monoclinic (P21/c) Hf₀.₅Zr₀.₅O₂ with La on 12.5% and Ce on 6.25% of cation sites and compensating vacancies on 3.12% of O sites, relaxed lattice parameters and positions (zero stress), one Hf₁₃Zr₁₃La₄Ce₂O₆₂ SQS, no configurational averaging by r2SCAN (remark: not checked against measurements; the polar phase is strongly distorted) -> energy relative to the polar orthorhombic Pca2_1 phase 25.0 meV per formula unit
tetragonal polymorph of Hf₀.₅Zr₀.₅O₂ (P42/nmc) with 6.25% of its cation sites taken by Y and 6.25% by Ta, relaxed lattice parameters and positions (zero stress), one Hf₁₄Zr₁₄Y₂Ta₂O₆₄ SQS, no configurational averaging by r²SCAN+rVV10 (remark: this method missed its lab check) -> energy relative to the polar orthorhombic Pca2_1 phase 37.5 meV per formula unit
P42/nmc-phase Hf₀.₅Zr₀.₅O₂ whose cation sites are 6.25% Ta and whose anion sites are 3.12% N, relaxed lattice parameters and positions (zero stress), one Hf₁₅Zr₁₅Ta₂O₆₂N₂ SQS, no configurational averaging by PBEsol (remark: the same calculation in r2SCAN+rVV10 missed its lab check) -> energy relative to the polar orthorhombic Pca2_1 phase 51.1 meV per formula unit
vacancy-compensated Er-doped ZrO₂ in the antipolar Pbca structure, 6.25% Er on cation sites, 1.56% V_O on O sites, relaxed lattice parameters and positions (zero stress), one Zr₃₀Er₂O₆₃ SQS, no configurational averaging by HSE06 on r²SCAN+rVV10 geometries (remark: not checked against measurements) -> energy relative to the polar orthorhombic Pca2_1 phase -3.0 meV per formula unit